formula	space group	method	E<sub>f</sub> [eV per atom]
AlBO<sub>4</sub>V	P2<sub>1</sub>/c, #14	r²SCAN+U	-2.8